Crystal, Symmetry, Case, Theory, Remark, Result
TaCrC₂, P4/mmm, -, GGA-PBE, doubtful, density of electronic states g(E) within roughly 0.2 eV on either side of the Fermi level 0.520 states/eV per atom
ordered CuIn₀.₇₅Ga₀.₂₅O₂, P-3m1, "biaxial ε_∥ = -0.75%, (0001) plane", MACE-MPA-0 (machine-learned potential), -, cell volume per atom 13.5 Å³/atom